r²SCAN gives an extra Co atom in amorphous Al3O3N (charge +3, mean over cells' lowest sites) (remark: this method missed its lab check; a learned potential made the glass) a first-neighbour distance of the Co atom of 1.80 Å.

r²SCAN gives substitutional Co on the Si site at the 90° Shockley partial dislocation in cubic Si (space group Fd-3m) (Burgers vector 1/6⟨112⟩, line along ⟨110⟩, glide plane (111), core structure: glide set, with the double-period reconstruction, one defect per 15.4 Å of line) a shortest interatomic distance to Co at the core in charge state 0 of 2.24 Å, a q_Löwdin(Co) at the dislocation core, defect charge q = 0 of 0.57 e, a Hirshfeld magnetic moment of Co at the dislocation core in charge state 0 of 1.19 μ_B, a distance of the lowest-energy site from the dislocation core centre, charge state 0 of 0.9 Å and a percentage excess in Voronoi volume, in the pristine core, at its preferred site in charge state 0 of 0.0 %.

r²SCAN gives substitutional Co on the Ga site at a pure-edge threading dislocation (b = a) in hexagonal GaN (space group P6_3mc) (Burgers vector 1/3⟨11-20⟩, line along [0001], glide plane (1-100), core structure: 8 ring, one defect per 10.4 Å of line) a nearest-neighbor distance of Co in bulk, q = -1 of 2.01 Å, a q_Löwdin(Co), bulk, defect charge -1 of 1.22 e and a m_Hirshfeld(Co) in the bulk, q = -1 of 2.50 μ_B.

r²SCAN gives an Co atom inserted into amorphous MgSiO3 (defect charge 0, energetically preferred site of each cell, arithmetic mean over cells) (remark: this method missed its lab check; a learned potential made the glass) a first-neighbour distance of the Co atom of 1.92 Å.